Computed values

substitutional Cl on the Ni sublattice at the Σ5 (310)/[001] STGB in fluorite NiSi2 (substitutional at the most open Ni site, one solute per 0.92 nm²) was studied in r²SCAN (remark: not checked against measurements; the solute relaxes over 1 Å off that site), where its segregation energy from a substitutional site in bulk NiSi2 (negative if bound) equals -3.21 eV.